Calculated properties

Formula  measured  Theory  Remark  Result
P63mc ZnO(10-10) on Fm-3m LiCl(100)  -  r2SCAN+rVV10 with HSE06 band edges  -  valence offset (film less substrate) 1.05 eV; conduction offset (film less substrate) -4.33 eV
CoAl(110)/AlAs(110)  -  r2SCAN+rVV10  this method failed a lab check: work of separation  work of separation 2.00 J/m²
Bi(0001)/PtTe₂ monolayer contact  -  r2SCAN+rVV10 with HSE06 band edges  this method failed a lab check: a barrier's change between two contacts, against spectra  electron barrier 0.445 eV; hole barrier 0.206 eV
monoclinic strontium orthosilicate  Sr2SiO4 (phase not stated): density 4.5 g/cm³  r2SCAN  -  density 4.54 g/cm³; energy above competing phases -59 meV/atom; cohesive energy 6.10 eV/atom
Mn₃Ga(001)/VIr₃(100)  -  r2SCAN+rVV10  -  work of separation 6.24 J/m²; shortest distance across 2.65 Å; contact potential -0.997 eV
Imma Zn2SnO4(101) [spinel (111)] on P63/mmc MoTe2(0001)  -  r2SCAN+rVV10  -  work of separation 0.554 J/m²; shortest distance across 2.47 Å; interface dipole 1.67 eV
LaSn₃(110)/Co₂FeGa(110), fit 2  -  r2SCAN+rVV10  -  work of separation 2.08 J/m²; shortest distance across 2.52 Å; contact potential -1.44 eV
cubic ZnS(110) on a CuAlS₂(110) substrate  -  r2SCAN+rVV10 with HSE06 band edges  -  valence offset (film less substrate) -0.645 eV; conduction offset (film less substrate) -0.377 eV
LaGaO₃(100) on a SrTiO₃(110) substrate  -  r2SCAN+rVV10 with HSE06 band edges  -  valence offset (film less substrate) -0.287 eV; conduction offset (film less substrate) 1.88 eV
La₃TaO₇(110)/PbI₂(0001) [4H polytype]  -  r2SCAN+rVV10  -  work of separation 0.436 J/m²; shortest distance across 2.12 Å; interface dipole -0.911 eV
KMgF₃(100) on a trigonal La₂O₃(0001) substrate  -  r2SCAN+rVV10 with HSE06 band edges  -  valence offset (film less substrate) -3.02 eV; conduction offset (film less substrate) 1.50 eV
Fm-3m HoTe(100) on Fm-3m TaN(100)  -  r2SCAN+rVV10  -  work of separation 1.37 J/m²; shortest distance across 2.28 Å; contact potential 0.126 eV